Simulation summary

## pyrochlore Lu2O7Ti2 (100) surface
r²SCAN+rVV10 results
remark: a learned potential puts a cut that couldn't be used 0.24 J/m² lower
semi-local DFT electron affinity (EA): 3.92 eV
semilocal ionization energy: 7.01 eV